Within RPBE on r²SCAN geometries, Al impurity in HfB2 (P6/mmm) (chemical potentials bounded by the elemental phases or spontaneous vacancy formation, competing compounds not considered) (remark: not checked against measurements; may not be converged with the cell's size; this route is in doubt) is found to have an equilibrium activation energy of diffusion as an interstitial, from its most stable site (Hf-rich) of 10.88 eV and an equilibrium activation energy of diffusion as an interstitial, from its most stable site (B-rich) of 12.70 eV.
Ge impurity in TiSi2 (Cmcm) (chemical potentials bounded by the elemental phases or spontaneous vacancy formation, competing compounds not considered) was studied in r2SCAN (remark: not checked against measurements), where its equilibrium activation energy of diffusion as an interstitial, from its most stable site (Ti-rich) equals 6.54 eV and its equilibrium activation energy of diffusion as an interstitial, from its most stable site (Si-rich) equals 5.83 eV.
Within PBEsol on r²SCAN geometries, Pd impurity in Ta (P42/mnm) (remark: the same calculation in r2SCAN missed its lab check) is found to have an equilibrium activation energy of diffusion as an interstitial, from its most stable site of 4.49 eV.
Within RPBE on r²SCAN geometries, dissolved Ge in MoN (Pnma) (rich limits set by the pure elements or spontaneous vacancies, ignoring other compounds) (remark: not checked against measurements; the perfect host can distort, which makes this less sure; this route is in doubt) is found to have an equilibrium activation energy of diffusion as an interstitial, from its most stable site (Mo-rich) of 6.28 eV and an equilibrium activation energy of diffusion as an interstitial, from its most stable site (N-rich) of 6.72 eV.